DFT results

crystal & space group & case & method & remark & result \\
\hline
LaPd5 & P6/mmm & (10-10) surface, ending in half a plane of LaPd over Pd & r²SCAN & - & average surface energy 1.55 J m⁻²; average isotropic surface stress (positive = tensile) 0.7 N/m \\
chalcopyrite BeSnP₂ & - & hydrogen interstitial defect & HSE06 & - & charge-state transition level (+1/−1) referenced to the VBM 1.20 eV; charge-state transition level (+1/−1) under the CBM 0.44 eV \\
LaNiBi & F-43m & (100) surface, ending in half a plane of Ni over LaBi, from the bulk band edges & HSE06 & - & E_vac − E_VBM 3.67 eV \\
NaAlTe₂ & #140 & (100)-oriented surface, top layer Te, then NaAl, from the bulk band edges & HSE06 & - & E_vac − E_VBM 6.00 eV \\
CrP2 & C2/m & (001) surface, ending in P over Cr & r²SCAN & - & vacuum work function 5.18 eV \\
Cu2SiSe0.312S2.688 & Cc & random alloy & HSE06 & - & computed Eg^SOC 2.32 eV; computed band-gap bowing 0.19 eV \\
Heusler Pd₂HfSn & - & (110)-oriented surface, top layer Pd₂HfSn, then Pd₂HfSn & r²SCAN & - & vacuum work function 4.31 eV \\
Sr₈Rh₅ & #221 & (100)-oriented surface, top layer a half layer of Rh, then 4 Sr & r²SCAN & - & average surface energy 0.70 J m⁻²; average isotropic surface stress (positive = tensile) -1.0 N/m \\
cubic diamond (C) & - & aluminum on a lattice site neighboring magnesium on a lattice site & HSE06 & shallow levels aren't counted & highest thermodynamically stable charge state 1 e; lowest charge at which the defect is stable -1 e \\
Al₃.₇₅Ni₀.₂₅C₃ & #166 & random solid solution & r²SCAN & - & ΔE_mix 51.0 meV atom⁻¹; interaction parameter Ω 1.523 eV per shared site; net spin magnetic moment per atom 0.07 μB per atom; density 3.15 g cm⁻³; excess volume relative to Vegard's law 0.7 % \\
Zn₄P₆N₁₂S & #217 & substitutional arsenic impurity at the sulfur site & HSE06 & - & charge-state transition level (+2/+1) referenced to the VBM 0.11 eV; charge-state transition level (+2/+1) under the CBM 5.71 eV; charge-state transition level (+1/0) referenced to the VBM 0.83 eV; charge-state transition level (+1/0) under the CBM 5.00 eV; charge-state transition level (0/−1) referenced to the VBM 1.65 eV; charge-state transition level (0/−1) under the CBM 4.17 eV \\
Ag₃SeF₈ & #21 & (001)-oriented surface, top layer AgF₂, then Ag & r²SCAN & - & vacuum work function 6.37 eV \\